Simulation summary

Within GGA-PBEsol, Co4 Mn1 Ni3 in #115 (biaxial ε$_{∥}$ = +0.8%, (100) plane) is found to have a calculated bandgap of 0.0 eV.